Computed values

Compound & Symmetry & Case & Theory & Remark & Result \\
\hline
beta-Si3N4 & P63/m & Ge on Si's site next to P on Si's site, charge +1, C1 symmetry & r²SCAN & - & mean distance from P to 4 N neighbours (for the defect's P) 1.656 Å; net spin moment 0 μB \\
layered hexagonal (held flat) GaN with In on 4.17% of the cation sites & - & stress-free, one quasi-random Ga46In2N48 cell & r²SCAN+rVV10 & - & effective coordination number of Ga 3.5; mean bond length of Ga 1.935 Å; effective coordination number of In 4.2; mean bond length of In 2.126 Å; effective coordination number of N 3.4; mean bond length of N 1.940 Å \\
Ru(C2H4)Cp(CO)2 adsorbed on Ru(10-15) & - & - & rev-vdW-DF2 & this method missed its lab check; some starts fell apart, so it may be short-lived & formation energy (against Ru(s), CH4(g), H2O(g) and H2(g)) 6.82 eV \\
α-Al2O3 & R-3c & Si on Al's site next to a vacancy of O, in its lowest form at each charge & HSE & not checked against measurements & lowest principal value of the elastic dipole (positive if it expands the crystal) (charge -1, Fermi level at the valence band top) 2.6 eV; middle principal value of the elastic dipole (positive if it expands the crystal) (charge -1, Fermi level at the valence band top) 6.8 eV; highest principal value of the elastic dipole (positive if it expands the crystal) (charge -1, Fermi level at the valence band top) 26.7 eV \\
gas-phase reaction between WO₂Cl₂ and BH₃ yielding the addition product WH(O)(BH₂O)Cl₂ & - & - & PBE0-D3(BJ)//ωB97X-D3(BJ) & not checked against measurements & transition-state enthalpy at 298 K (relative to the separated reactants, singlet path, step 2 of 2) -81.2 kJ/mol \\
CH₂OH on the Si-terminated (110) surface of Mo₅Si₃ & - & - & rev-vdW-DF2 & - & shortest bond from adsorbate C to surface Mo 2.21 Å; shortest bond from adsorbate O to surface Mo 2.19 Å; C-H bond length within the adsorbate 1.10 Å; C-O bond length within the adsorbate 1.48 Å; O-H bond length within the adsorbate 0.98 Å \\
sp²-bonded a-BN & - & reaction B-N + NH3 → B-NH2 + H-N of one molecule with one B-N bond, averaged over 3 representative bonds & r²SCAN+rVV10 & this method missed its lab check on reaction energies; the glass is a bond-switching model; at some sites the attacked bond doesn't fully break & reaction energy (from the free gas and the empty glass, negative if favourable) 0.00 eV \\
IGZO & #10 & Fᵢ-Fᵢ associate, Ga and Zn ordered in rows, charge -1, spin 1/2, about Cs symmetry, nucleus: O with 2 Zn at 1.91 to 2.04 Å and 2 Ga at 1.93 to 2.05 Å, 2.44 Å from the atom with the most spin, mean of 2 alike & DD-PBE0 on HSE06 geometries & this charge is never the stable one & isotropic ¹⁷O hyperfine coupling a -10.5 MHz; axial ¹⁷O hyperfine coupling b (A∥ = a + 2b) -9.06 MHz; quadrupole coupling eQVzz/h of ¹⁷O -1.78 MHz; net spin on the atom (in its Voronoi cell) 0.047 electrons \\